Computed values

r2SCAN+rVV10 run on hydroxylated (101) face of α-cristobalite SiO₂ with 4.9 OH nm⁻² present as single silanols, band of the symmetric N-C stretch of CH2 bonded to C and N (mixed with the Si-N stretch of N bonded to two C and Si; C-C stretch of CH3 bonded to C; one mode per cell) at the reacting site after the step O-H* + SiMe3(NEt2) → O-SiMe2(NEt2)* + CH4, cell area 1.6 nm² (remark: the product may have lower forms) finished: mean bond distance of the stretching bonds = 1.484 Å, Cartesian interatomic force constant along the bond = 16.0 eV/Å², band composition (share of the assigned motion) = 22 %